Formula; Symmetry; Theory; Result
Pb₄BiFeTi₄O₁₅; Cmm2, #35; r²SCAN+U; net spin moment 0.0 μ_B/atom
lithium tetracyanoborate (221); P4̄3m, #215; DFT-r2SCAN; surface energy σ 0.3 J m⁻²
ordered Sr₀.₅Ca₀.₅Pb₃; P4/mmm, #123; DFT-r2SCAN; atomic volume 31 Å³/atom
ZrTa₃C₄; R3̄m, #166; DFT-r2SCAN; "shear modulus of elasticity 221 GPa; Young modulus 535 GPa"